First-principles data

m-HfO₂, La–Ta complex (La(Hf)–Ta(Hf)), charge -1, spin 1/2, about C1 symmetry, nucleus: La with 7 O at 2.25 to 2.45 Å, part of the defect, 3.35 Å from the atom with the most spin by PBEsol on HSE06 geometries => Voronoi spin population of the atom 0.005 electrons
4H-SiC (#186), Ga–Ti complex (Ga(Si)–Ti(Si)), 4H polytype, charge 0, spin 1/2, on the hexagonal site of Si and the quasi-cubic site of Si, about Cs symmetry, nucleus: Si with 4 C at 1.85 to 1.90 Å, 1.85 Å from the atom with the most spin, mean of 2 alike by DD-PBE0 on HSE06 geometries (remark: probably depends on the cell's size) => Voronoi spin population of the atom 0.001 electrons